Simulation summary

## RhRuAl2 in Fm-3m, on the lattice of RhCoAl2
DFT-HSE06 results
density of electronic states g(E) within roughly 0.2 eV on either side of the Fermi level: 0.184 states/eV per atom
Fermi-surface average of vF: 12.03 10⁵ m/s

## Cu3Te2 in No. 164
r2SCAN+D4 results
density of electronic states g(E) within roughly 0.2 eV on either side of the Fermi level: 0.335 states/eV per atom

## V3Re in No. 123
DFT-r2SCAN results
density of electronic states g(E) within roughly 0.2 eV on either side of the Fermi level: 0.833 states/eV per atom
Fermi-surface average of vF: 4.817 10⁵ m/s

## Sc2AuIn in No. 123, pressure: 0.5 GPa
TASK results
density of electronic states g(E) within roughly 0.2 eV on either side of the Fermi level: 0.560 states/eV per atom

## ordered Zr0.5Ti0.5Te2 in No. 10, -1.2% (100) biaxial strain
r2SCAN+rVV10 results
remark: doubtful
density of electronic states g(E) within roughly 0.2 eV on either side of the Fermi level: 0.302 states/eV per atom

## Lu4Ir2AgAuC2 in I4/mmm, +1.12% shear strain between [100] and [001]
vdW-DF-C09 results
density of electronic states g(E) within roughly 0.2 eV on either side of the Fermi level: 0.275 states/eV per atom

## TaZn2Si in No. 123
DFT-PBEsol results
density of electronic states g(E) within roughly 0.2 eV on either side of the Fermi level: 0.465 states/eV per atom
Fermi-surface average of vF: 5.786 10⁵ m/s
modulus of rigidity (Hill average): 62.39 GPa
Hill Young's modulus EH: 164.2 GPa
elastic stiffness constant C11: 230.9 GPa
elastic stiffness constant C12: 118.7 GPa

## Cd4RhCu in I422
DFT-PBEsol results
density of electronic states g(E) within roughly 0.2 eV on either side of the Fermi level: 0.232 states/eV per atom
modulus of rigidity (Hill average): 27.34 GPa
Hill Young's modulus EH: 71.72 GPa
elastic stiffness constant C11: 94.35 GPa
elastic stiffness constant C12: 77.38 GPa
elastic stiffness constant C13: 36.64 GPa

## InScCu2O2Te2 in No. 99, pressure: 15 GPa
DFT (LDA) results
density of electronic states g(E) within roughly 0.2 eV on either side of the Fermi level: 0.198 states/eV per atom

## FeNiO3 in No. 148
DFT-PBEsol results
density of electronic states g(E) within roughly 0.2 eV on either side of the Fermi level: 0.595 states/eV per atom
highest spin moment of any atom: 1.130 Bohr magnetons

## PdNi5 in No. 65
HSEsol results
remark: doubtful: the cell isn't fully relaxed
density of electronic states g(E) within roughly 0.2 eV on either side of the Fermi level: 0.307 states/eV per atom
spin polarization near the Fermi level: -23.78 %
highest spin moment of any atom: 1.012 Bohr magnetons

## Ir3Mg in Cmmm
r2SCAN+SOC results
density of electronic states g(E) within roughly 0.2 eV on either side of the Fermi level: 0.758 states/eV per atom
Fermi-surface average of vF: 4.497 10⁵ m/s

## TiPd4 in No. 87
DFT-r2SCAN results
density of electronic states g(E) within roughly 0.2 eV on either side of the Fermi level: 0.940 states/eV per atom

## orthorhombic VIr, uniaxially strained by -1.5% along [100]
SG4 results
remark: doubtful: the average over energy may be far from the value at the Fermi level itself, and can even change the other way
density of electronic states g(E) within roughly 0.2 eV on either side of the Fermi level: 0.678 states/eV per atom

## ordered Ta1.5Nb0.5WAg in No. 25, constrained to the Ta3NbW2Ru2 lattice
OFR2 results
density of electronic states g(E) within roughly 0.2 eV on either side of the Fermi level: 0.830 states/eV per atom

## Fe6ZnGe in P4/mmm
LDA (VWN) results
density of electronic states g(E) within roughly 0.2 eV on either side of the Fermi level: 0.603 states/eV per atom
spin polarization near the Fermi level: -10.99 %
highest spin moment of any atom: 2.394 Bohr magnetons